We ran DFT-HSE06 on a (110) slab of Hf$_2$MnRh [P4/mmm, #123] (slab thickness = 4.5 Å) and found that its magnetic moment per atom is 0.6 Bohr magnetons per atom.